Computed values

Q: What does DD-PBE0 on HSE06 geometries give for the F(O)–Zn(In) center in bixbyite In2O3 (space group Ia-3) (charge +1, spin 1/2, on the In site with 6 O at a mean 2.19 Å, about C1 symmetry, nucleus: In with 6 O at 2.12 to 2.38 Å, 2.38 Å from the atom with the most spin) (remark: the isotropic part lacks core polarization)?
A: The A_iso(¹¹⁵In) is -157 MHz and the anisotropic ¹¹⁵In hyperfine interaction constant b (A∥ = a + 2b) is 2.00 MHz.